Calculated properties

formula & symmetry & method & remark & formation energy [eV/atom] \\
\hline
tetragonal NbNi$_2$Zn & #123 & DFT (r2SCAN) & - & -0.2 \\
Hf4GaC2Se & P-6m2 & r2SCAN+rVV10 & - & -1.1 \\
trigonal Na$_2$CdSTe & #156 & hybrid DFT (HSE06) & - & -1.0 \\
Cu8Se3O & F-43m & DFT (LDA) & - & 0.2 \\
tetragonal MgPtPd$_2$ & #123 & DFT (LDA) & - & -0.5 \\
tetragonal LiHg$_2$TlS$_4$ & #121 & TM & - & -0.4 \\
RaPbSe₂ & R3̄m, #166 & DFT-PBEsol & - & -1.2 \\
monoclinic Sc$_4$SeS$_5$ & #6 & optB88-vdW & doubtful: it includes the strain energy of another functional's geometry & -2.1 \\
Hf2TaInC & P4/mmm & DFT (LDA) & - & -0.4 \\
monoclinic RbBr$_2$ & #12 & DFT-PBEsol & - & -1.4 \\
tetragonal Li$_2$CaOTe & #123 & SevenNet-l3i5 (machine-learned potential) & - & -1.7 \\
V2CIn & P63/mmc & DFT (LDA) & doubtful: it includes the strain energy of another functional's geometry & -0.4 \\
Cs3KRb2Au3Br3 & Cm & DFT (r2SCAN) & - & -1.2 \\
orthorhombic Ga$_2$BiAsO$_8$ & #65 & r2SCAN+D4 & - & -1.5 \\
trigonal Y$_3$AuZn$_2$ & #164 & MACE-MPA-0 (machine-learned potential) & - & -0.5 \\
KZn₂BO₃Br₂ & R32 & r2SCAN+D3(BJ) & doubtful: it includes the strain energy of another functional's geometry & -2.0 \\
orthorhombic Zn$_3$SeTe$_2$ & #44 & MS2 & doubtful: it includes the strain energy of another functional's geometry & -0.5 \\
ordered In$_{0.25}$Ga$_{0.25}$Al$_{0.5}$Sb & Cm, No. 8 & r2SCAN+D3(BJ) & doubtful: it includes the strain energy of another functional's geometry & -0.2 \\
tetragonal Rh$_2$CuAl & #123 & DFT-PBEsol & - & -0.5 \\
In3AlAs3Sb & R3m & MS0 & - & -0.3 \\
rhombohedral Ge$_4$SnSSe$_4$ & #160 & MACE-MPA-0 (machine-learned potential) & - & -0.3 \\
cubic AlIn$_3$S$_4$ & #221 & DFT (LDA) & - & -0.6 \\
trigonal Cd$_3$HgZn$_2$Se$_6$ & #156 & PET-OMat-S (machine-learned potential) & - & -0.6 \\
tetragonal Ba$_2$IrAgC & #123 & optB88-vdW & doubtful: it includes the strain energy of another functional's geometry & -0.3 \\